Computed values

Formula & Symmetry & System & Functional & Remark & Result & expt. \\
\hline
(010)-oriented O2 Pd1 Rb2 surface & Immm, No. 71 & 12.3 Å film & MS0 & - & EA 1.32 eV & - \\
Ca1 P1 S3 & R3̄, No. 148 & neutral Ca self-interstitial (Caᵢ), 40-atom cell & TM & doubtful: the moment doesn't fit the electron count, so bands are partly filled on this k-mesh & net spin magnetization integrated over the cell 0.921 μ_B; highest spin moment of any atom 0.020 μ_B & - \\
Mn3 Ni1 & P6₃/mmc, No. 194 & - & mBEEF & doubtful: it includes the strain energy of another functional's geometry & formation energy from the elements 0.31 eV per atom & - \\
Cl3 Tl1 Zn1 & C2/m, No. 12 & - & PET-MAD-S 1.6 (machine-learned potential) & without LO-TO splitting & maximum zone-center phonon frequency (no LO-TO splitting) 325 cm⁻¹ & - \\
NiCu2Zn3 & P-3m1 & (10-10) surface, 7.1 Å film & HSE06 & doubtful: it includes the strain energy of another functional's geometry & surface energy per unit area 1.46 J/m² & - \\
Ge1 O1 & Pmn2₁, No. 31 & two-dimensional crystal, 1 layer & rVV10 & - & formation energy from the elements -1.21 eV per atom & - \\
(001)-oriented C2 Rh1 U2 surface & I4/mmm, No. 139 & 12.3 Å film & r2SCAN & - & DOS within ~0.2 eV of EF 0.925 states/eV per atom; near-EF spin polarization 83.64 %; highest spin moment of any atom 1.726 μ_B & - \\
Cs1 I3 Mg1 & P6₃/mmc, No. 194 & - & HSE06 & - & calculated Eg 4.17 eV & band gap = 4.8 eV (CsNiCl3 type, approximate value) \\
C4 Mo1 Ti1 Zr2 & C2/m, No. 12 & - & HSE06 & - & DOS within ~0.4 eV of EF 0.269 states/eV per atom & - \\
Au2 Cu3 Pt2 & P1̄, No. 2 & - & r2SCAN+SOC & doubtful: it includes the strain energy of another functional's geometry & formation energy from the elements -0.06 eV per atom & - \\
Cd1 S2 Se1 Te3 Zn5 & Cm, No. 8 & - & Stillinger-Weber (force field) & - & polycrystalline shear modulus in the Voigt-Reuss-Hill approximation 31.74 GPa; modulus of elasticity (Hill average) 83.28 GPa; maximum zone-centre phonon frequency ω_max of the modelled cell 424.8 cm⁻¹; energy of mixing ΔE_mix (reference states: Cd₆S₂SeTe₃ and Zn₆S₂SeTe₃, both in space group Cm) -9.509 meV/atom; Poisson's ratio from the Hill-averaged bulk and shear moduli 0.312; polycrystalline longitudinal elastic wave velocity vl 4.699 km/s & - \\
(101̄0)-oriented Ni1 Zn3 Zr2 surface & P6₃/mmc, No. 194 & 13.2 Å film & HSE06 & - & vacuum work function 3.67 eV & - \\
MgPdAu6 & I4/mmm & (100) surface, 10.0 Å film & HSE06 & - & calculated Eg 0.00 eV & - \\
Co3 Ni1 S4 Se4 & C2/m, No. 12 & - & TM & doubtful: it includes the strain energy of another functional's geometry & formation energy from the elements -0.37 eV per atom & - \\
TiZrO & P3m1 & - & MACE-MPA-0 (machine-learned potential) & - & polycrystalline shear modulus in the Voigt-Reuss-Hill approximation 75.99 GPa; modulus of elasticity (Hill average) 200.6 GPa; C11 289.2 GPa; C12 116.6 GPa; C13 143.4 GPa; C33 290.6 GPa & - \\
In1 Mg1 S4 Sc1 & Imma, No. 74 & O substituting for S (O(S)) (next to 1 In, 1 Mg and 2 Sc), 1 in 16 & r2SCAN & - & substitution energy -1.30 eV & - \\
SrNiSi & P4/nmm & neutral Sr vacancy, 24-atom cell & r2SCAN & - & DOS within ~0.4 eV of EF 0.681 states/eV per atom & - \\
TiAg8 & I4/mmm & - & PBEsol & - & DOS within ~0.4 eV of EF 0.704 states/eV per atom; near-EF spin polarization 22.76 %; highest spin moment of any atom 0.874 μ_B & - \\
Co1 Ge2 & I4/mcm, No. 140 & - & PET-OMat-S (machine-learned potential) & - & volume 14.2 A^3/atom & - \\
(110)-oriented Co2 Si1 Zn1 surface & P4/mmm, No. 123 & 7.6 Å film & SevenNet-l3i5 (machine-learned potential) & - & surface energy per unit area 1.52 J/m² & - \\
Cu1 S6 Sc5 Se2 & R3m, No. 160 & - & HSE06 & - & calculated Eg 2.10 eV & - \\
Mg4PdAu2 & R-3m & - & r2SCAN+SOC & - & DOS within ~0.2 eV of EF 0.310 states/eV per atom & - \\
orthorhombic SiP2 & Pnma & sheet, 3 layers & rVV10 & - & effective mass of electrons 0.24 m_0 & - \\
ScBiSb2Se6 & Cm & sheet, 1 layer & r2SCAN+D3(BJ) & doubtful & EA 4.34 eV & - \\